DFT results

iron–mercury neutral-atom pair in isolation, lowest electronic state found, classical scattering by the repulsive part of the potential, by centre-of-mass energy | scalar-relativistic CCSD(T) (remark: not checked against measurements; less sure, as one determinant describes the pair poorly) | diffusion cross section at 100 eV: 4.67 Å² | diffusion cross section at 300 eV: 2.89 Å²
zinc–strontium neutral-atom pair in isolation, lowest electronic state found, classical scattering by the repulsive part of the potential, by centre-of-mass energy | scalar-relativistic CCSD(T) (remark: not checked against measurements; less sure, as one determinant describes the pair poorly) | diffusion cross section at 100 eV: 4.11 Å² | diffusion cross section at 300 eV: 2.49 Å² | diffusion cross section at 1000 eV: 1.39 Å² | diffusion cross section at 3000 eV: 0.731 Å²
copper–iridium neutral-atom pair in isolation, lowest electronic state found, classical scattering by the repulsive part of the potential, by centre-of-mass energy | scalar-relativistic ωB97M-V (remark: not checked against measurements) | diffusion cross section at 100 eV: 4.27 Å² | diffusion cross section at 300 eV: 2.79 Å² | diffusion cross section at 1000 eV: 1.61 Å² | diffusion cross section at 3000 eV: 0.915 Å²
an isolated pair of neutral N and Mg atoms, lowest electronic state found, classical scattering by the repulsive part of the potential, by centre-of-mass energy | scalar-relativistic CCSD(T) (remark: not checked against measurements; less sure, as one determinant describes the pair poorly) | diffusion cross section at 100 eV: 1.75 Å² | diffusion cross section at 300 eV: 0.879 Å² | diffusion cross section at 1000 eV: 0.373 Å² | diffusion cross section at 3000 eV: 0.135 Å²
an isolated pair of neutral H and Cd atoms, lowest electronic state found, classical scattering by the repulsive part of the potential, by centre-of-mass energy | scalar-relativistic PBE0 (remark: not checked against measurements) | diffusion cross section at 100 eV: 1.07 Å² | diffusion cross section at 300 eV: 0.523 Å² | diffusion cross section at 1000 eV: 0.192 Å² | diffusion cross section at 3000 eV: 0.0614 Å²
an isolated pair of neutral Y and Pd atoms, lowest electronic state found, classical scattering by the repulsive part of the potential, by centre-of-mass energy | scalar-relativistic Hartree-Fock (remark: not checked against measurements) | diffusion cross section at 100 eV: 4.62 Å² | diffusion cross section at 300 eV: 3.04 Å² | diffusion cross section at 1000 eV: 1.76 Å² | diffusion cross section at 3000 eV: 0.929 Å²
an isolated pair of neutral B and Ca atoms, lowest electronic state found, classical scattering by the repulsive part of the potential, by centre-of-mass energy | scalar-relativistic LDA (remark: not checked against measurements) | diffusion cross section at 100 eV: 1.96 Å² | diffusion cross section at 300 eV: 1.03 Å² | diffusion cross section at 1000 eV: 0.407 Å² | diffusion cross section at 3000 eV: 0.154 Å²
an isolated pair of neutral Te and Ta atoms, lowest electronic state found, classical scattering by the repulsive part of the potential, by centre-of-mass energy | scalar-relativistic r2SCAN (remark: not checked against measurements) | diffusion cross section at 100 eV: 5.73 Å² | diffusion cross section at 300 eV: 3.68 Å² | diffusion cross section at 1000 eV: 2.09 Å² | diffusion cross section at 3000 eV: 1.18 Å²
copper–rubidium neutral-atom pair in isolation, lowest electronic state found, classical scattering by the repulsive part of the potential, by centre-of-mass energy | scalar-relativistic CCSD(T) (remark: not checked against measurements) | diffusion cross section at 100 eV: 3.82 Å² | diffusion cross section at 300 eV: 2.39 Å² | diffusion cross section at 1000 eV: 1.36 Å² | diffusion cross section at 3000 eV: 0.706 Å²
an isolated pair of neutral Zn and Mo atoms, lowest electronic state found, classical scattering by the repulsive part of the potential, by centre-of-mass energy | scalar-relativistic LDA (remark: not checked against measurements) | diffusion cross section at 100 eV: 4.08 Å² | diffusion cross section at 300 eV: 2.53 Å² | diffusion cross section at 1000 eV: 1.40 Å² | diffusion cross section at 3000 eV: 0.761 Å²
neutral Cu atom interacting with a second neutral Cu atom in vacuum, lowest electronic state found, classical scattering by the repulsive part of the potential, by centre-of-mass energy | scalar-relativistic r2SCAN (remark: not checked against measurements) | diffusion cross section at 100 eV: 3.45 Å² | diffusion cross section at 300 eV: 2.17 Å² | diffusion cross section at 1000 eV: 1.14 Å² | diffusion cross section at 3000 eV: 0.589 Å²
lithium–barium neutral-atom pair in isolation, lowest electronic state found, classical scattering by the repulsive part of the potential, by centre-of-mass energy | scalar-relativistic MP2 (remark: not checked against measurements; less sure, as one determinant describes the pair poorly) | diffusion cross section at 300 eV: 1.28 Å² | diffusion cross section at 1000 eV: 0.532 Å² | diffusion cross section at 3000 eV: 0.210 Å²
argon–rhodium neutral-atom pair in isolation, lowest electronic state found, classical scattering by the repulsive part of the potential, by centre-of-mass energy | scalar-relativistic Hartree-Fock (remark: not checked against measurements) | diffusion cross section at 100 eV: 3.95 Å² | diffusion cross section at 300 eV: 2.40 Å² | diffusion cross section at 1000 eV: 1.29 Å² | diffusion cross section at 3000 eV: 0.630 Å²
vanadium–yttrium neutral-atom pair in isolation, lowest electronic state found, classical scattering by the repulsive part of the potential, by centre-of-mass energy | scalar-relativistic MP2 (remark: not checked against measurements; less sure, as one determinant describes the pair poorly; far from CCSD(T), as second order isn't enough) | diffusion cross section at 100 eV: 3.84 Å² | diffusion cross section at 300 eV: 2.42 Å² | diffusion cross section at 1000 eV: 1.31 Å² | diffusion cross section at 3000 eV: 0.650 Å²
sodium–chlorine neutral-atom pair in isolation, lowest electronic state found, classical scattering by the repulsive part of the potential, by centre-of-mass energy | scalar-relativistic MP2 (remark: not checked against measurements) | diffusion cross section at 100 eV: 2.58 Å² | diffusion cross section at 300 eV: 1.39 Å² | diffusion cross section at 1000 eV: 0.647 Å² | diffusion cross section at 3000 eV: 0.257 Å²
zinc–bismuth neutral-atom pair in isolation, lowest electronic state found, classical scattering by the repulsive part of the potential, by centre-of-mass energy | scalar-relativistic ωB97M-V (remark: not checked against measurements) | diffusion cross section at 100 eV: 4.83 Å² | diffusion cross section at 300 eV: 3.14 Å² | diffusion cross section at 1000 eV: 1.78 Å² | diffusion cross section at 3000 eV: 0.984 Å²